DFT results

Within HSE06 hybrid DFT, Co(i) in monoclinic hafnium(IV) oxide (space group P21/c, monoclinic) (charge +1, spin 1, about Ci symmetry, nucleus: Co with 4 O at 2.00 to 2.04 Å and 2 Hf at 2.48 Å, part of the defect and with the most spin) (remark: not checked against measurements) is found to have a cobalt-59 electric quadrupole coupling constant eQV_zz/h of 157 MHz and an asymmetry parameter of the electric-field-gradient (EFG) tensor of 0.60.
Within r2SCAN on HSE06 geometries, Co(i) in 4H-carborundum (4H polytype, charge 0, spin 1/2, about Cs symmetry, nucleus: Co with 4 C at 1.94 to 2.03 Å and 6 Si at 2.20 to 2.32 Å, part of the defect and with the most spin) (remark: not checked against measurements; this charge is never the stable one) is found to have a cobalt-59 electric quadrupole coupling constant eQV_zz/h of 105 MHz.